Formula	Space group	Case	Method	net magnetic moment μ [μ_B/atom]
AgRuF$_6$	P-31c	at a pressure of 10 GPa	r²SCAN	0.38